DFT results

a-Sn0.57Zn0.24Hf0.11Ga0.08O1.72
functional: r2SCAN+rVV10
remark: a learned potential made the glass
mass density (ρ): 6.639 g/cm³
tensile modulus: 123 GPa
average cation coordination: 5.45
average nearest-neighbor bond length: 2.045 angstrom
formation energy relative to the pure elements: -1.97 eV atom⁻¹